| crystal | space group | system | theory | atomic volume [Å³ per atom] |
|---|---|---|---|---|
| trigonal strontium molybdenum fluoride (SrMoF$_6$) | P312 | (11$\bar{2}$0) biaxial strain, ε = -0.8% | PBEsol | 16.9 |
| tetragonal intermetallic Sc$_2$RhAu | P4/mmm | - | HSE06 | 18.0 |